Calculated properties

Q: What does DFT-PBEsol give for Mn impurity at the Σ5 (310)[001] symmetric tilt grain boundary in face-centered cubic Cu (one segregated atom for every 0.81 nm² of boundary) (remark: only its sign in r2SCAN was checked against measurements)?
A: The Rice-Wang change in the work of separation per solute atom (negative if embrittling) (solute at its most stable site on either fracture surface) is 0.49 eV.

Q: What does DFT-PBEsol give for Si-for-Sc substitution at the CSL interface of Al3Sc(111) and Ti-terminated TiN(111) (0.87 nm² of interface per solute atom, surface cell ratio 1:4, relative rotation 0°, residual TiN strain -3.4% / -3.4%) (remark: the same calculation in r2SCAN missed its lab check; an idealized interface, with no sites tried inside the TiN; the conductor would break within itself first)?
A: The Rice-Wang change in the work of separation per solute atom (negative if embrittling) (solute on the TiN fracture surface) is 0.85 eV.

Q: What does RPBE give for interstitial C at the coincidence interface of NiAl(110) with bcc Ta(110) (1 solute per 0.70 nm², 2:3 surface unit cell match, twist angle 0°, Ta strain 0.1% and 0.1%) (remark: the same calculation in r2SCAN missed its lab check; an idealized interface, with no sites tried inside the Ta; the conductor would break within itself first)?
A: The Rice-Wang change in the work of separation per solute atom (negative if embrittling) (solute on the NiAl fracture surface) is 1.66 eV.

Task: estimate the DFT-PBEsol result for C11b WSi2 with P substituted on Si sites at the (103)[010] symmetric tilt grain boundary (one segregated atom for every 1.00 nm² of boundary) (remark: not checked against measurements).
Answer: Rice-Wang change in the work of separation per solute atom (negative if embrittling) (solute left where the cleavage finds it) -0.65 eV